When Ti2AlN [P63/mmc] (r2SCAN structure) is calculated with LAK, the vF (Fermi-surface average) is 4.54 ×10⁵ m/s.
When breithauptite (nickel antimonide) [P6_3/mmc] (at the r2SCAN equilibrium geometry) is calculated with HSE, the vF (Fermi-surface average) is 11.0 ×10⁵ m/s.
When hexagonal MgNi3B2 [P6_422] (at the r2SCAN equilibrium geometry) is calculated with LAK, the vF (Fermi-surface average) is 2.85 ×10⁵ m/s.
We ran r²SCAN on orthorhombic LaAg2 [Imma] (relaxed using the r2SCAN functional, a the shortest axis and c the longest) and found that its vF (Fermi-surface average) is 4.59 ×10⁵ m/s.
We ran r2SCAN + spin-orbit coupling on AuCu3-type LaPb3 (at the r2SCAN equilibrium geometry) and found that its vF (Fermi-surface average) is 6.53 ×10⁵ m/s.
When tetragonal Pd5SnP [P4/mmm] (at the r2SCAN equilibrium geometry) is calculated with r2SCAN + spin-orbit coupling, the vF (Fermi-surface average) is 6.05 ×10⁵ m/s.
We ran HSE on cubic Sc3PbC [Pm-3m] (at the r2SCAN equilibrium geometry) and found that its vF (Fermi-surface average) is 4.18 ×10⁵ m/s.
We ran LAK on orthorhombic YNiGe3 [Cmmm] (DFT-r2SCAN optimised structure, a0 < c0 < b0) and found that its vF (Fermi-surface average) is 7.58 ×10⁵ m/s.